Computed values

Q: What does PBEsol give for CaCAs₂ (R3̄m, #166)?
A: The elastic constant C44 is -2.06 GPa.

Task: estimate the rev-vdW-DF2 result for Sc₂Ge (P4/nmm, #129) (on the lattice of Ti2Ge).
Answer: density of states within about 0.2 eV of the Fermi level 0.648 states/eV per atom